1. Li₅BiO₅ in #12: DFT (r2SCAN) εs 17.5
2. Lu₂O₃ in #206, evaluated at temperature T = 600 K: DFT (r2SCAN) cutoff frequency for 50% of the phonon heat transport 47 cm-1, cutoff frequency for 90% of the phonon heat transport 120 cm-1
3. CaAgSeF in #129, free holes: HSE06 + spin-orbit coupling S at carrier concentration 1e+18 cm⁻³ and T = 600 K 686 uV/K, S at carrier concentration 1e+19 cm⁻³ and T = 600 K 488 uV/K, S at carrier concentration 1e+20 cm⁻³ and T = 600 K 297 uV/K, S at carrier concentration 1e+21 cm⁻³ and T = 600 K 133 uV/K
4. Hf₂RuPdSb₂ in #122: HSE06 + spin-orbit coupling undoped conductivity σ along lattice vector a divided by scattering time τ at 600 K 0.00017 ×10¹⁸ per Ω m s, undoped conductivity σ along lattice vector a divided by scattering time τ at 900 K 0.012 ×10¹⁸ per Ω m s, undoped electrical conductivity over relaxation time along the c axis at 600 K 0.00014 ×10¹⁸ per Ω m s, undoped electrical conductivity over relaxation time along the c axis at 900 K 0.0097 ×10¹⁸ per Ω m s
5. SbPS in #1: r²SCAN and r²SCAN+rVV10 (remark: signs depend on the cell's orientation) purely electronic Pockels coefficient r21 1.48 pm/V, purely electronic Pockels coefficient r33 2.45 pm/V, purely electronic Pockels coefficient r22 -0.28 pm/V, purely electronic Pockels coefficient r11 -1.34 pm/V, purely electronic Pockels coefficient r62 1.31 pm/V, purely electronic Pockels coefficient r41 0.69 pm/V
6. Pb2ZrTiO6 in P4mm: DFT (r2SCAN) conduction-band Fröhlich electron–phonon coupling constant 3.32, electron polaron stabilization energy 187 meV, hole Fröhlich parameter αh 2.13, hole-polaron binding energy Eb 118 meV, hole effective mass including the polaron correction 0.92 m₀, averaged LO-phonon energy ELO 54 meV
7. WMn2B4 in Immm: DFT (r2SCAN) pressure coefficient dω/dp of the highest optical phonon 3.7 cm-1/GPa, γi of the highest-frequency mode 1.24, modulus of volume elasticity 271 GPa
8. Ca₃MgO₄ in #65, electrons in the conduction band: r²SCAN + spin-orbit coupling maximum power factor divided by relaxation time at 300 K 7.4 ×10¹⁰ W/(m K² s), maximum power factor divided by relaxation time at 600 K 26 ×10¹⁰ W/(m K² s), maximum power factor divided by relaxation time at 900 K 52 ×10¹⁰ W/(m K² s)